Relaxed structures from a DFT study of Ni on Si's site at the Si core of the Frank partial of vacancy type in SiC (P63mc)

They can include metastable forms and reference structures, such as a clean host or a free molecule. Learned potentials proposed many of the starting structures, and made any amorphous part.

The defect in the perfect supercell (C384NiSi383, charge +1, net moment 1 μB), relaxed in r2SCAN:
768
Lattice="15.992 -20.1532 0 15.992 20.1532 0 0 0 12.3107" pbc="T T T"
C 10.661 -13.227 -0.001
C 21.323 -13.225 -0.001
Si 14.215 -12.594 -0.001
Si 19.546 -12.594 -0.001
C 8.884 -10.701 0.001
C 14.215 -10.7 0
C 19.546 -10.7 0
Si 10.661 -10.077 0
Si 15.992 -10.076 -0.001
Si 21.323 -10.077 0
C 10.66 -8.188 0.001
C 15.992 -8.188 0
C 21.323 -8.188 0
Si 7.107 -7.56 0.001
Si 12.438 -7.558 0
Si 17.769 -7.557 0
Si 23.099 -7.558 0
C 7.102 -5.663 0.002
C 12.436 -5.663 0.001
C 17.769 -5.663 0
C 23.101 -5.663 0
Si 5.326 -5.043 0.001
Si 10.66 -5.039 0.001
Si 15.992 -5.039 0
Si 21.322 -5.039 0
Si 26.652 -5.041 0.001
C 5.319 -3.152 0.008
C 10.658 -3.151 0.001
C 15.992 -3.151 0
C 21.324 -3.151 0
C 26.654 -3.151 0
Si 8.883 -2.518 0.001
Si 14.215 -2.52 0
Si 19.546 -2.52 0
Si 24.874 -2.519 0
C 8.883 -0.625 0
C 14.215 -0.626 0
C 19.546 -0.626 0
C 24.878 -0.625 0
Si 10.662 -0.001 0
Si 15.992 -0.003 0
Si 21.323 -0.002 0
Si 26.651 0.002 -0.001
C 10.661 1.887 0
C 15.992 1.886 0
C 21.323 1.886 0
Si 7.111 2.522 -0.001
Si 12.439 2.517 0
Si 17.769 2.516 0
Si 23.099 2.518 -0.001
C 7.108 4.415 -0.001
C 12.438 4.412 0
C 17.769 4.411 0
C 23.1 4.412 0
Si 10.662 5.036 0
Si 15.992 5.033 0.001
Si 21.323 5.035 0
Si 26.652 5.039 -0.001
C 10.661 6.925 0
C 15.992 6.923 0.001
C 21.323 6.924 0.001
Si 8.885 7.557 0
Si 14.215 7.552 0.001
Si 19.546 7.552 0.001
Si 24.876 7.557 0
C 14.215 9.448 0.001
C 19.546 9.448 0.001
C 8.885 9.452 0
Si 10.661 10.073 0.001
Si 15.992 10.065 0.002
Si 21.323 10.07 0.001
C 10.662 11.963 0.001
C 15.992 11.957 0.003
C 21.322 11.962 0.001
Si 12.437 12.59 0.002
Si 17.77 12.579 0
C 12.44 14.489 0.002
C 17.77 14.478 0.002
Si 16 15.087 0.022
Si 14.2 17.657 0.017
Si 15.102 -17.629 1.534
C 15.104 -15.738 1.537
Si 13.326 -15.113 1.537
Si 18.659 -15.112 1.537
C 13.327 -13.226 1.538
C 18.658 -13.225 1.538
Si 11.549 -12.595 1.538
Si 16.881 -12.594 1.538
C 11.549 -10.701 1.539
C 16.881 -10.7 1.538
C 22.211 -10.701 1.539
Si 7.996 -10.079 1.54
Si 13.326 -10.076 1.539
Si 18.657 -10.076 1.538
C 7.994 -8.189 1.54
C 13.326 -8.188 1.539
C 18.657 -8.188 1.539
C 23.989 -8.189 1.539
Si 9.772 -7.558 1.54
Si 15.103 -7.557 1.539
Si 20.434 -7.557 1.539
Si 25.764 -7.56 1.54
C 9.769 -5.663 1.54
C 15.102 -5.663 1.539
C 20.435 -5.663 1.539
C 25.766 -5.664 1.54
Si 7.994 -5.04 1.54
Si 13.326 -5.039 1.539
Si 18.657 -5.039 1.539
Si 23.987 -5.04 1.539
C 2.685 -3.186 1.548
C 7.99 -3.15 1.54
C 13.325 -3.151 1.539
C 18.658 -3.151 1.539
C 23.99 -3.151 1.539
C 29.315 -3.153 1.538
Si 6.217 -2.515 1.54
Si 11.549 -2.52 1.539
Si 16.88 -2.52 1.539
Si 22.21 -2.52 1.539
Si 27.533 -2.518 1.539
C 0.892 -0.567 1.51
C 6.218 -0.623 1.538
C 11.549 -0.625 1.539
C 16.881 -0.626 1.539
C 22.212 -0.626 1.539
C 27.543 -0.624 1.538
Si 2.68 0.01 1.532
Si 7.999 0.001 1.539
Si 13.327 -0.002 1.539
Si 18.657 -0.003 1.539
Si 23.987 -0.001 1.538
Si 29.315 0.009 1.537
C 2.669 1.896 1.535
C 7.996 1.888 1.538
C 13.326 1.886 1.539
C 18.658 1.886 1.539
C 23.989 1.887 1.538
C 29.319 1.891 1.536
Si 4.449 2.526 1.537
Si 9.774 2.519 1.539
Si 15.104 2.516 1.539
Si 20.434 2.517 1.539
Si 25.764 2.52 1.538
C 4.444 4.417 1.538
C 9.773 4.413 1.539
C 15.103 4.411 1.539
C 20.435 4.412 1.539
C 25.765 4.414 1.538
Si 7.997 5.039 1.539
Si 13.327 5.034 1.539
Si 18.657 5.033 1.539
Si 23.987 5.037 1.538
C 7.996 6.926 1.539
C 13.326 6.923 1.54
C 18.658 6.923 1.54
C 23.988 6.925 1.539
Si 6.22 7.559 1.538
Si 11.549 7.554 1.539
Si 16.88 7.55 1.54
Si 22.211 7.554 1.539
C 11.549 9.449 1.54
C 16.88 9.446 1.541
C 22.211 9.45 1.54
Si 7.996 10.075 1.539
Si 13.325 10.068 1.54
Si 18.658 10.065 1.54
C 13.325 11.958 1.541
C 18.657 11.956 1.541
Si 15.1 12.577 1.542
Si 20.434 12.583 1.541
C 15.1 14.474 1.545
C 20.433 14.485 1.542
Si 13.324 15.106 1.541
Si 18.643 15.079 1.548
Ni 16.875 17.652 1.558
C 15.994 -18.266 3.071
Si 17.771 -17.63 3.075
C 17.769 -15.738 3.076
Si 15.992 -15.112 3.075
C 10.661 -13.227 3.077
C 15.992 -13.226 3.076
C 21.323 -13.226 3.077
Si 14.215 -12.594 3.077
Si 19.546 -12.594 3.077
C 8.884 -10.702 3.078
C 14.215 -10.701 3.077
C 19.546 -10.7 3.077
Si 10.661 -10.078 3.078
Si 15.992 -10.076 3.077
Si 21.323 -10.077 3.078
C 10.66 -8.189 3.078
C 15.992 -8.188 3.078
C 21.323 -8.188 3.078
Si 7.107 -7.561 3.079
Si 12.438 -7.558 3.078
Si 17.769 -7.557 3.078
Si 23.099 -7.558 3.078
C 7.103 -5.663 3.079
C 12.436 -5.663 3.078
C 17.769 -5.663 3.078
C 23.101 -5.663 3.078
Si 5.328 -5.044 3.081
Si 10.66 -5.04 3.078
Si 15.991 -5.039 3.078
Si 21.322 -5.04 3.078
Si 26.652 -5.042 3.079
C 5.323 -3.153 3.074
C 10.658 -3.151 3.078
C 15.992 -3.151 3.078
C 21.324 -3.151 3.078
C 26.655 -3.152 3.078
Si 3.546 -2.503 3.102
Si 8.884 -2.519 3.078
Si 14.215 -2.52 3.078
Si 19.546 -2.52 3.078
Si 24.874 -2.519 3.078
C 3.553 -0.62 3.077
C 8.883 -0.625 3.078
C 14.215 -0.626 3.078
C 19.546 -0.626 3.078
C 24.878 -0.625 3.077
C 30.208 -0.626 3.073
Si 5.335 0.005 3.078
Si 10.662 -0.001 3.078
Si 15.992 -0.003 3.078
Si 21.323 -0.002 3.078
Si 26.652 0.001 3.077
C 5.331 1.89 3.077
C 10.661 1.887 3.078
C 15.992 1.886 3.078
C 21.323 1.886 3.078
C 26.654 1.888 3.076
Si 7.11 2.521 3.078
Si 12.439 2.517 3.078
Si 17.769 2.516 3.078
Si 23.099 2.518 3.077
Si 28.428 2.523 3.076
C 7.108 4.414 3.078
C 12.438 4.412 3.078
C 17.769 4.411 3.078
C 23.1 4.412 3.077
C 28.43 4.415 3.076
Si 5.332 5.041 3.078
Si 10.662 5.036 3.078
Si 15.992 5.033 3.078
Si 21.323 5.035 3.078
Si 26.652 5.039 3.077
C 10.661 6.925 3.078
C 15.992 6.923 3.079
C 21.323 6.924 3.078
Si 8.885 7.557 3.078
Si 14.214 7.551 3.079
Si 19.546 7.551 3.079
Si 24.876 7.557 3.078
C 14.214 9.447 3.079
C 19.546 9.447 3.08
C 8.884 9.451 3.078
Si 10.66 10.073 3.079
Si 15.991 10.064 3.08
Si 21.323 10.07 3.079
C 10.661 11.963 3.079
C 15.991 11.955 3.082
C 21.322 11.961 3.08
Si 12.437 12.589 3.08
Si 17.771 12.574 3.085
C 12.44 14.487 3.079
C 17.771 14.47 3.088
Si 15.996 15.07 3.081
C 15.986 16.944 3.106
Si 14.209 17.642 3.06
Si 15.988 20.151 3.079
Si 15.102 -17.632 4.615
C 15.104 -15.74 4.614
Si 13.326 -15.114 4.614
Si 18.658 -15.112 4.615
C 13.327 -13.227 4.615
C 18.658 -13.226 4.615
Si 11.549 -12.595 4.616
Si 16.881 -12.594 4.615
C 11.549 -10.701 4.616
C 16.881 -10.7 4.616
C 22.212 -10.701 4.616
Si 7.996 -10.079 4.617
Si 13.327 -10.077 4.616
Si 18.657 -10.076 4.616
C 7.995 -8.189 4.617
C 13.326 -8.188 4.617
C 18.657 -8.188 4.616
C 23.989 -8.189 4.617
Si 9.773 -7.559 4.617
Si 15.103 -7.557 4.616
Si 20.434 -7.557 4.617
Si 25.764 -7.56 4.618
C 9.77 -5.663 4.617
C 15.102 -5.663 4.617
C 20.435 -5.663 4.617
C 25.767 -5.664 4.618
Si 7.995 -5.041 4.618
Si 13.326 -5.039 4.617
Si 18.657 -5.039 4.617
Si 23.988 -5.04 4.617
C 2.67 -3.156 4.626
C 7.991 -3.151 4.615
C 13.325 -3.151 4.617
C 18.658 -3.151 4.617
C 23.99 -3.151 4.617
C 29.33 -3.155 4.614
Si 6.218 -2.516 4.622
Si 11.549 -2.52 4.617
Si 16.88 -2.52 4.617
Si 22.211 -2.52 4.617
Si 27.541 -2.517 4.612
C 0.89 -0.627 4.612
C 6.218 -0.624 4.616
C 11.549 -0.625 4.617
C 16.881 -0.626 4.617
C 22.212 -0.626 4.616
C 27.544 -0.625 4.614
Si 2.667 0.008 4.617
Si 7.998 0.001 4.617
Si 13.327 -0.002 4.617
Si 18.657 -0.003 4.617
Si 23.988 -0.001 4.616
Si 29.317 0.002 4.616
C 2.666 1.89 4.614
C 7.996 1.888 4.616
C 13.326 1.886 4.617
C 18.658 1.886 4.617
C 23.989 1.887 4.616
C 29.32 1.887 4.613
Si 4.444 2.523 4.616
Si 9.774 2.519 4.617
Si 15.104 2.516 4.617
Si 20.434 2.517 4.617
Si 25.764 2.52 4.615
C 4.442 4.415 4.616
C 9.773 4.413 4.617
C 15.103 4.411 4.617
C 20.435 4.412 4.617
C 25.765 4.413 4.615
Si 7.997 5.038 4.617
Si 13.327 5.034 4.617
Si 18.657 5.033 4.617
Si 23.988 5.037 4.616
C 7.996 6.926 4.617
C 13.326 6.924 4.618
C 18.658 6.923 4.618
C 23.988 6.925 4.617
Si 6.22 7.559 4.616
Si 11.549 7.554 4.617
Si 16.881 7.551 4.618
Si 22.211 7.554 4.617
C 11.549 9.45 4.617
C 16.881 9.447 4.619
C 22.211 9.45 4.618
Si 7.996 10.075 4.617
Si 13.325 10.068 4.618
Si 18.658 10.066 4.62
C 13.325 11.959 4.619
C 18.659 11.956 4.622
Si 15.102 12.578 4.622
Si 20.435 12.589 4.62
C 15.102 14.475 4.626
C 20.434 14.487 4.62
Si 13.328 15.106 4.617
Si 18.66 15.104 4.623
Si 16.902 17.64 4.622
Si 15.991 -20.15 6.153
C 15.993 -18.265 6.151
Si 17.77 -17.629 6.154
C 17.769 -15.738 6.154
Si 15.993 -15.113 6.153
C 10.661 -13.227 6.155
C 15.992 -13.226 6.154
C 21.323 -13.226 6.155
Si 14.215 -12.594 6.154
Si 19.546 -12.594 6.154
C 8.884 -10.702 6.156
C 14.215 -10.7 6.155
C 19.546 -10.7 6.155
Si 10.661 -10.078 6.155
Si 15.992 -10.076 6.155
Si 21.323 -10.077 6.155
C 10.66 -8.189 6.156
C 15.992 -8.188 6.155
C 21.323 -8.188 6.155
Si 7.108 -7.56 6.157
Si 12.438 -7.558 6.155
Si 17.769 -7.557 6.155
Si 23.1 -7.558 6.156
C 7.106 -5.664 6.157
C 12.436 -5.663 6.155
C 17.768 -5.663 6.155
C 23.101 -5.663 6.156
Si 5.333 -5.042 6.159
Si 10.66 -5.04 6.156
Si 15.991 -5.039 6.155
Si 21.323 -5.04 6.156
Si 26.654 -5.041 6.156
C 5.331 -3.152 6.158
C 10.658 -3.151 6.155
C 15.991 -3.151 6.156
C 21.325 -3.151 6.156
C 26.661 -3.151 6.154
Si 3.561 -2.518 6.164
Si 8.884 -2.519 6.156
Si 14.214 -2.52 6.156
Si 19.546 -2.52 6.156
Si 24.878 -2.519 6.154
C 3.553 -0.624 6.154
C 8.883 -0.625 6.155
C 14.215 -0.626 6.156
C 19.547 -0.626 6.155
C 24.879 -0.625 6.154
C 30.209 -0.625 6.153
Si 5.333 0.003 6.155
Si 10.662 -0.001 6.155
Si 15.992 -0.003 6.156
Si 21.323 -0.002 6.155
Si 26.652 0 6.154
C 5.331 1.889 6.154
C 10.661 1.887 6.155
C 15.992 1.886 6.156
C 21.323 1.886 6.155
C 26.654 1.887 6.153
Si 7.109 2.521 6.155
Si 12.439 2.517 6.156
Si 17.769 2.516 6.156
Si 23.099 2.518 6.155
Si 28.429 2.521 6.153
C 7.108 4.414 6.155
C 12.438 4.412 6.156
C 17.769 4.411 6.156
C 23.1 4.412 6.155
C 28.431 4.414 6.153
Si 5.332 5.04 6.155
Si 10.662 5.036 6.156
Si 15.992 5.033 6.156
Si 21.323 5.035 6.155
Si 26.653 5.038 6.154
C 10.661 6.925 6.156
C 15.992 6.923 6.157
C 21.323 6.924 6.156
Si 8.885 7.557 6.155
Si 14.215 7.553 6.156
Si 19.546 7.552 6.157
Si 24.876 7.557 6.155
C 14.215 9.449 6.157
C 19.546 9.448 6.158
C 8.885 9.452 6.156
Si 10.661 10.073 6.156
Si 15.992 10.067 6.158
Si 21.323 10.071 6.157
C 10.662 11.964 6.156
C 15.993 11.959 6.16
C 21.323 11.962 6.158
Si 12.438 12.591 6.157
Si 17.77 12.587 6.159
C 12.441 14.489 6.157
C 17.77 14.486 6.159
Si 15.995 15.105 6.158
C 15.992 16.997 6.155
Si 14.217 17.637 6.155
Si 15.102 -17.629 7.689
C 15.104 -15.738 7.691
Si 13.326 -15.113 7.692
Si 18.658 -15.112 7.692
C 13.327 -13.226 7.693
C 18.658 -13.225 7.693
Si 11.549 -12.595 7.694
Si 16.881 -12.593 7.693
C 11.549 -10.701 7.694
C 16.881 -10.7 7.693
C 22.212 -10.7 7.694
Si 7.996 -10.079 7.695
Si 13.326 -10.077 7.694
Si 18.657 -10.076 7.694
C 7.995 -8.19 7.695
C 13.326 -8.188 7.694
C 18.657 -8.188 7.694
C 23.989 -8.189 7.695
Si 9.773 -7.559 7.695
Si 15.103 -7.557 7.694
Si 20.434 -7.557 7.694
Si 25.765 -7.559 7.695
C 9.771 -5.663 7.695
C 15.102 -5.663 7.694
C 20.435 -5.663 7.694
C 25.768 -5.663 7.695
Si 7.997 -5.041 7.695
Si 13.326 -5.04 7.695
Si 18.657 -5.039 7.694
Si 23.989 -5.04 7.695
C 2.667 -3.152 7.697
C 7.995 -3.151 7.695
C 13.324 -3.151 7.695
C 18.658 -3.151 7.694
C 23.993 -3.151 7.694
C 29.324 -3.15 7.695
Si 6.222 -2.518 7.696
Si 11.548 -2.52 7.695
Si 16.88 -2.52 7.694
Si 22.212 -2.52 7.694
Si 27.544 -2.518 7.694
C 0.89 -0.623 7.689
C 6.218 -0.624 7.694
C 11.549 -0.626 7.694
C 16.881 -0.626 7.694
C 22.213 -0.626 7.694
C 27.544 -0.624 7.693
Si 2.667 0.005 7.692
Si 7.997 0.001 7.694
Si 13.327 -0.002 7.694
Si 18.658 -0.003 7.694
Si 23.988 -0.001 7.693
Si 29.317 0.003 7.691
C 2.666 1.89 7.692
C 7.996 1.888 7.694
C 13.326 1.886 7.695
C 18.658 1.886 7.694
C 23.989 1.887 7.693
C 29.319 1.889 7.691
Si 4.444 2.523 7.693
Si 9.774 2.519 7.694
Si 15.104 2.516 7.695
Si 20.434 2.517 7.694
Si 25.764 2.52 7.692
C 4.442 4.415 7.693
C 9.773 4.413 7.694
C 15.103 4.411 7.695
C 20.434 4.412 7.694
C 25.765 4.413 7.693
Si 7.997 5.038 7.694
Si 13.327 5.035 7.695
Si 18.657 5.034 7.695
Si 23.988 5.037 7.694
C 7.996 6.926 7.694
C 13.326 6.924 7.695
C 18.657 6.923 7.695
C 23.988 6.925 7.694
Si 6.22 7.559 7.694
Si 11.55 7.555 7.695
Si 16.881 7.552 7.696
Si 22.211 7.554 7.695
C 16.881 9.448 7.697
C 11.55 9.451 7.695
C 22.211 9.45 7.695
Si 7.996 10.075 7.695
Si 13.326 10.072 7.696
Si 18.658 10.07 7.696
C 13.328 11.963 7.696
C 18.658 11.962 7.697
Si 15.104 12.59 7.698
Si 20.435 12.591 7.696
C 15.106 14.49 7.699
C 20.434 14.489 7.696
Si 13.329 15.113 7.696
Si 18.66 15.11 7.697
Si 16.89 17.64 7.695
Si 15.989 -20.145 9.223
C 15.992 -18.261 9.227
Si 17.769 -17.627 9.229
C 17.769 -15.736 9.231
Si 15.992 -15.11 9.229
C 10.661 -13.227 9.232
C 15.992 -13.225 9.231
C 21.323 -13.226 9.232
Si 14.215 -12.594 9.232
Si 19.546 -12.593 9.232
C 8.884 -10.701 9.234
C 14.215 -10.7 9.232
C 19.546 -10.7 9.232
Si 10.661 -10.077 9.233
Si 15.992 -10.076 9.232
Si 21.323 -10.076 9.233
C 10.66 -8.189 9.234
C 15.992 -8.188 9.233
C 21.323 -8.188 9.233
Si 7.108 -7.56 9.234
Si 12.438 -7.558 9.233
Si 17.769 -7.557 9.233
Si 23.1 -7.558 9.233
C 7.106 -5.664 9.234
C 12.436 -5.663 9.234
C 17.768 -5.663 9.233
C 23.101 -5.663 9.233
Si 5.332 -5.042 9.234
Si 10.66 -5.04 9.234
Si 15.991 -5.039 9.233
Si 21.323 -5.04 9.233
Si 26.654 -5.04 9.235
C 5.329 -3.151 9.234
C 10.658 -3.151 9.235
C 15.991 -3.151 9.233
C 21.325 -3.151 9.233
C 26.66 -3.151 9.234
Si 3.559 -2.516 9.229
Si 8.883 -2.519 9.234
Si 14.214 -2.52 9.233
Si 19.546 -2.52 9.233
Si 24.877 -2.519 9.234
C 3.554 -0.623 9.231
C 8.883 -0.625 9.233
C 14.215 -0.626 9.233
C 19.547 -0.626 9.233
C 24.878 -0.625 9.232
C 30.208 -0.622 9.231
Si 5.333 0.003 9.231
Si 10.662 -0.001 9.233
Si 15.992 -0.003 9.233
Si 21.323 -0.002 9.233
Si 26.651 0.001 9.231
C 5.331 1.889 9.232
C 10.661 1.887 9.233
C 15.992 1.886 9.233
C 21.323 1.886 9.233
C 26.654 1.888 9.231
Si 7.11 2.521 9.232
Si 12.439 2.517 9.233
Si 17.769 2.516 9.233
Si 23.099 2.518 9.232
Si 28.428 2.523 9.229
C 7.108 4.414 9.233
C 12.438 4.412 9.233
C 17.769 4.411 9.233
C 23.1 4.412 9.232
C 28.43 4.415 9.23
Si 5.332 5.041 9.232
Si 10.662 5.037 9.233
Si 15.992 5.034 9.234
Si 21.323 5.035 9.233
Si 26.652 5.039 9.232
C 10.661 6.926 9.233
C 15.992 6.923 9.234
C 21.323 6.924 9.233
Si 8.885 7.557 9.233
Si 14.215 7.553 9.234
Si 19.546 7.553 9.234
Si 24.876 7.557 9.233
C 14.215 9.45 9.235
C 19.546 9.449 9.234
C 8.885 9.452 9.233
Si 10.661 10.074 9.234
Si 15.992 10.069 9.235
Si 21.323 10.072 9.234
C 10.663 11.964 9.234
C 15.993 11.963 9.236
C 21.322 11.963 9.235
Si 12.439 12.593 9.235
Si 17.77 12.589 9.235
C 12.443 14.491 9.236
C 17.77 14.489 9.237
Si 15.996 15.111 9.238
C 15.992 17.002 9.238
Si 14.217 17.64 9.233
Si 15.1 -17.624 10.763
C 15.103 -15.734 10.768
Si 13.325 -15.111 10.769
Si 18.658 -15.111 10.77
C 13.326 -13.225 10.771
C 18.658 -13.225 10.771
Si 11.549 -12.595 10.771
Si 16.881 -12.593 10.77
C 11.549 -10.7 10.772
C 16.88 -10.7 10.771
C 22.212 -10.7 10.772
Si 7.996 -10.079 10.773
Si 13.326 -10.076 10.772
Si 18.657 -10.076 10.771
C 7.995 -8.189 10.773
C 13.326 -8.188 10.772
C 18.657 -8.188 10.772
C 23.989 -8.189 10.772
Si 9.773 -7.558 10.773
Si 15.103 -7.557 10.772
Si 20.434 -7.557 10.772
Si 25.764 -7.559 10.773
C 9.77 -5.663 10.773
C 15.102 -5.663 10.772
C 20.435 -5.663 10.772
C 25.767 -5.663 10.773
Si 7.994 -5.04 10.773
Si 13.326 -5.039 10.772
Si 18.657 -5.039 10.772
Si 23.988 -5.04 10.772
C 2.666 -3.151 10.77
C 7.99 -3.151 10.776
C 13.325 -3.151 10.772
C 18.658 -3.151 10.772
C 23.99 -3.151 10.771
C 29.328 -3.151 10.774
Si 6.216 -2.516 10.77
Si 11.549 -2.52 10.773
Si 16.88 -2.52 10.772
Si 22.211 -2.52 10.772
Si 27.539 -2.515 10.776
C 0.891 -0.615 10.762
C 6.218 -0.624 10.771
C 11.549 -0.625 10.772
C 16.881 -0.626 10.772
C 22.212 -0.626 10.772
C 27.542 -0.623 10.771
Si 2.668 0.013 10.765
Si 7.999 0.001 10.771
Si 13.327 -0.002 10.772
Si 18.658 -0.003 10.772
Si 23.987 -0.001 10.771
Si 29.314 0.007 10.765
C 2.666 1.894 10.768
C 7.996 1.888 10.771
C 13.326 1.886 10.772
C 18.658 1.886 10.772
C 23.989 1.887 10.771
C 29.318 1.892 10.768
Si 4.445 2.525 10.77
Si 9.774 2.519 10.772
Si 15.104 2.516 10.772
Si 20.434 2.517 10.772
Si 25.764 2.52 10.77
C 4.443 4.416 10.771
C 9.773 4.413 10.772
C 15.103 4.411 10.772
C 20.435 4.412 10.772
C 25.765 4.414 10.771
Si 7.997 5.039 10.771
Si 13.327 5.035 10.772
Si 18.657 5.034 10.772
Si 23.988 5.037 10.771
C 7.996 6.927 10.772
C 13.326 6.924 10.772
C 18.657 6.923 10.773
C 23.988 6.925 10.772
Si 6.22 7.559 10.771
Si 11.55 7.555 10.772
Si 16.881 7.551 10.773
Si 22.211 7.554 10.772
C 16.881 9.448 10.773
C 11.55 9.451 10.773
C 22.211 9.45 10.773
Si 7.996 10.075 10.772
Si 13.327 10.071 10.773
Si 18.658 10.068 10.773
C 13.328 11.963 10.774
C 18.658 11.959 10.773
Si 15.104 12.586 10.776
Si 20.435 12.59 10.773
C 15.106 14.491 10.777
C 20.432 14.489 10.774
Si 13.328 15.111 10.777
Si 18.659 15.108 10.773
Si 16.901 17.658 10.769
Si 15.985 -20.137 12.289
C 15.989 -18.254 12.301
Si 17.77 -17.626 12.306
C 17.769 -15.736 12.309
Si 15.992 -15.111 12.308
C 15.992 -13.225 12.309
Si 3.541 -2.501 12.296
C 3.556 -0.618 12.304
C 30.204 -0.616 12.307
Si 5.337 0.005 12.309
C 5.332 1.89 12.309
C 26.654 1.889 12.309
Si 28.428 2.523 12.307
C 28.43 4.415 12.309
Si 5.332 5.041 12.309
C 15.981 16.984 12.292
